r2SCAN meta-GGA gives cobalt monoaluminide in No. 221 (under equibiaxial tensile strain in the (100) plane, relaxed along the normal) (remark: run without spin, though a magnetic state lies lower at the highest stress) an average biaxial true stress at 0.8% equibiaxial strain of 3.05 GPa, an average biaxial true stress at 2% equibiaxial strain of 7.38 GPa and an average biaxial true stress at 4% equibiaxial strain of 13.8 GPa.
RPBE predicts that platinum dialuminide in No. 225 (fluorite structure, equibiaxial tensile strain in the (100) plane, relaxed along the plane normal) (remark: past the first instability in r2SCAN) has an average biaxial true stress at 24% equibiaxial strain of 19.9 GPa, an average biaxial true stress at 26% equibiaxial strain of 19.9 GPa, an average biaxial true stress at 28% equibiaxial strain of 19.7 GPa and an average biaxial true stress at 30% equibiaxial strain of 19.4 GPa.
DFT (PBEsol) predicts that indium(III) arsenide in No. 216 (under equibiaxial tensile strain in the (111) plane, relaxed along the normal) has an average biaxial true stress at 24% equibiaxial strain of 9.68 GPa and an average biaxial true stress at 26% equibiaxial strain of 9.51 GPa.
r2SCAN meta-GGA gives germanium monotelluride in No. 160 (polar rhombohedral structure, in biaxial tension in (10-10), equal strains in the plane, free along its normal) (remark: past the first instability in r2SCAN) an average biaxial true stress at 18% equibiaxial strain of 3.80 GPa, an average biaxial true stress at 20% equibiaxial strain of 3.73 GPa and an average biaxial true stress at 22% equibiaxial strain of 3.65 GPa.
DFT (PBEsol) predicts that tungsten monocarbide in No. 187 (isostructural with WC, stretched biaxially to equal strains in the (11-20) plane, thickness free to change) has an average biaxial true stress at 0.8% equibiaxial strain of 7.22 GPa, an average biaxial true stress at 2% equibiaxial strain of 17.5 GPa, an average biaxial true stress at 4% equibiaxial strain of 32.6 GPa, an average biaxial true stress at 6% equibiaxial strain of 45.2 GPa, an average biaxial true stress at 8% equibiaxial strain of 55.3 GPa and an average biaxial true stress at 10% equibiaxial strain of 62.8 GPa.
r2SCAN meta-GGA gives scandium trialuminide in No. 221 (L1₂, equal biaxial tensile strain within (100), zero stress normal to the plane) an average biaxial true stress at 0.8% equibiaxial strain of 1.77 GPa, an average biaxial true stress at 2% equibiaxial strain of 4.15 GPa, an average biaxial true stress at 4% equibiaxial strain of 7.43 GPa, an average biaxial true stress at 6% equibiaxial strain of 9.88 GPa and an average biaxial true stress at 8% equibiaxial strain of 11.6 GPa.